Calculations on Pb2V2O5(SeO3)2 (P-1) (on the r2SCAN structure) with G0W0 from HSE06 yield a calculated direct gap Eg^dir of 4.34 eV.

Calculations on the barium gold zinc nitride Ba2AuZnN (No. 11) with r²SCAN+rVV10 yield a Vzz(Au) of -36.0 ×10²¹ V/m², an asymmetry parameter of the electric field gradient at Au of 0.72, a magnitude of CQ(Au) of 476 MHz and a highest zero-field quadrupole resonance frequency of the Au nuclei of 258 MHz.

Calculations on Nb2O5/1L-MoSe2 with r²SCAN with hybrid band edges (remark: a learned potential made the glass; this method failed its lab check) yield an electron barrier height of -0.272 eV.

With DFT (r2SCAN), we obtain for intermetallic Hf3Zr2Pt3 (No. 193) a Vzz(Hf) of -16.9 ×10²¹ V/m², an asymmetry parameter of the electric field gradient at Hf of 0.00 and a highest zero-field quadrupole resonance frequency of the Hf nuclei of 295 MHz.

With r²SCAN with spin–orbit coupling, we obtain for alpha-BaCu2S2 an undoped Seebeck coefficient at 600 K in the density-of-states scattering model of 128 uV/K.

With DFT (r2SCAN), we obtain for intermetallic Ba2Pt4AuSn3 (No. 115) a magnitude of CQ(Au) of 114 MHz and a highest zero-field quadrupole resonance frequency of the Au nuclei of 57.0 MHz.

With r²SCAN with spin–orbit coupling, we obtain for C4H12F3FeN2O4S (No. 2) a magnetic anisotropy constant K of 0.039 MJ/m³ and a magnetocrystalline anisotropy (MCA) of 0.055 meV per magnetic atom.

Calculations on Sr2MgIrO6 (I4/m) with DFT (r2SCAN) yield a magnetic moment per atom of 0.00 μB/atom.

With r²SCAN+rVV10, we obtain for the mercury gold chloride HgAu2Cl8 (No. 15) a Vzz(Hg) of 2.44 ×10²¹ V/m², an asymmetry parameter of the electric field gradient at Hg of 0.73, a magnitude of CQ(Hg) of 22.8 MHz, a highest zero-field quadrupole resonance frequency of the Hg nuclei of 12.4 MHz, a Vzz(Au) of -3.22 ×10²¹ V/m² and an asymmetry parameter of the electric field gradient at Au of 0.90.

With DD-RSH-CAM, we obtain for the point defect H_i in indium gallium antimonide InGa2Sb3 (No. 9) a transition level ε(1+/1−) measured from the VBM of 0.47 eV and a transition level ε(1+/1−) measured down from the CBM of 0.27 eV.

With G0W0 from PBE, we obtain for LaCuOTe (No. 129) (r²SCAN-relaxed geometry) a calculated direct gap Eg^dir of 2.33 eV. When it is measured, the band gap is 2.31 eV (298 K, bulk sample).

With DFT (r2SCAN), we obtain for Au-197 Moessbauer spectrometry of nickel gold selenide NiAuSe4 (No. 10) a Mössbauer quadrupole splitting of gold of 2.58 mm/s, a Vzz(Au) of 23.8 ×10²¹ V/m² and an asymmetry parameter of the electric field gradient at Au of 0.36.

Calculations on electrons in HBO2 (P21/c) with HSE06 with spin–orbit coupling yield a peak relaxation-time-normalized power factor at 600 K of 16 ×10¹⁰ W/(m K² s) and a peak relaxation-time-normalized power factor at 900 K of 30 ×10¹⁰ W/(m K² s).

With r²SCAN+rVV10 with HSE06 band edges, we obtain for the CsS(101)/rhombohedral GeTe(11-20) interface (remark: this method missed its lab check) a conduction-band edge of the film above that of the substrate of 0.00 eV.

Calculations on the neutral point defect V_Al in copper zinc aluminum selenide CuZn2AlSe4 (No. 121) (Al-rich) with DFT (r2SCAN) (remark: ends as Cu on Al's site beside a vacancy of Cu) yield a ΔEf of 3.40 eV.

With r²SCAN with spin–orbit coupling, we obtain for AsTeSe3 (No. 11) (remark: The undoped crystal's own electrons and holes change the coefficient by 10 μV/K or more up to 10²¹ per cm³ at 300 K, up to 10²¹ at 600 K and up to 10²¹ at 900 K, and the second set's often at heavier doping and lower temperature too. Those values hang on the overlap, and on giving electrons and holes the same relaxation time. r2SCAN can close a real gap. HSE06 gives these bands no gap) an intrinsic thermopower at 300 K of 2 uV/K and an intrinsic thermopower at 600 K of 2 uV/K.